First-principles data

## MoCu2 (Cmcm), on the lattice of TiCu2
DFT-HSE06 results
computed band gap: 0.00 eV